Simulation summary

compound	symmetry	method	result	experimental value
lithium scandate	#141	r²SCAN	density ρ 3.44 g/cc; crystal binding energy relative to isolated atoms 6.07 eV/atom	-
barium thulium niobium oxide (Ba₂TmNbO₆)	#225	r²SCAN	density ρ 7.09 g/cc; formation energy with respect to competing phases -82 meV per atom	-
samarium iron oxide (Sm₃FeO₆)	#36	r²SCAN+U	density ρ 6.99 g/cc; formation energy with respect to competing phases 9 meV per atom	-
cesium silver gold chloride (Cs₂AgAuCl₆)	#127	r²SCAN+rVV10	density ρ 3.97 g/cc; formation energy with respect to competing phases 93 meV per atom; crystal binding energy relative to isolated atoms 2.93 eV/atom	-
lanthanum rhodium tin sulfide (LaRh₃SnS₂)	#166	PBE	density ρ 7.42 g/cc; formation energy with respect to competing phases 149 meV per atom; crystal binding energy relative to isolated atoms 5.24 eV/atom	-
neodymium manganese palladium germanide (NdMnPdGe₂)	#119	r²SCAN	density ρ 7.92 g/cc; density of states at the Fermi level 0.315 per eV per atom	-
rubidium gadolinium palladium oxide (Rb₂Gd₄Pd₂O₉)	#12	r²SCAN	density ρ 7.28 g/cc; formation energy with respect to competing phases 41 meV per atom; crystal binding energy relative to isolated atoms 5.59 eV/atom	-
chromium nitride	#44	r²SCAN	density ρ 5.12 g/cc; formation energy with respect to competing phases 258 meV per atom; crystal binding energy relative to isolated atoms 4.74 eV/atom; density of states at the Fermi level 0.19 per eV per atom	CrN (NaCl type, Fm-3m): cohesive energy = 5.14 eV per atom; CrN (fcc, Fm-3m): density = 6.12 g/cm³
gallium chromium sulfide (GaCr₄S₈)	#216	r²SCAN	density ρ 3.68 g/cc; formation energy with respect to competing phases 13 meV per atom; crystal binding energy relative to isolated atoms 4.06 eV/atom; density of states at the Fermi level 0.72 per eV per atom	-
intermetallic CsRb₂Au₇	#38	r²SCAN	density ρ 9.99 g/cc; formation energy with respect to competing phases -1 meV per atom; crystal binding energy relative to isolated atoms 2.93 eV/atom; density of states at the Fermi level 0.224 per eV per atom	-
ScTmTeS₂	#44	r²SCAN	density ρ 4.98 g/cc; formation energy with respect to competing phases 20 meV per atom	-
Bi₂GeTe₄	#166	PBEsol	density ρ 7.58 g/cc	density = 7.512 g/cm³ (trigonal, calculated from X-ray cell)
intermetallic LaCo₃Ni₂	#191	r²SCAN	density ρ 8.39 g/cc; formation energy with respect to competing phases 101 meV per atom; crystal binding energy relative to isolated atoms 4.61 eV/atom; density of states at the Fermi level 0.90 per eV per atom	-
CsCu2F6	I41/amd	r²SCAN	density ρ 4.67 g/cc; formation energy with respect to competing phases -46 meV per atom; crystal binding energy relative to isolated atoms 3.67 eV/atom; density of states at the Fermi level 0.11 per eV per atom	-
ZrS4	Cmmm	r²SCAN+rVV10	density ρ 3.68 g/cc; formation energy with respect to competing phases 523 meV per atom; crystal binding energy relative to isolated atoms 4.29 eV/atom; density of states at the Fermi level 0.70 per eV per atom	-
europium indium arsenide (EuIn₂As₂)	#194	r²SCAN+rVV10	density ρ 6.46 g/cc; formation energy with respect to competing phases -48 meV per atom; crystal binding energy relative to isolated atoms 3.56 eV/atom; density of states at the Fermi level 0.02 per eV per atom	density = 6.438 g/cm³ (hexagonal, single crystal, 90 K, calculated from X-ray cell)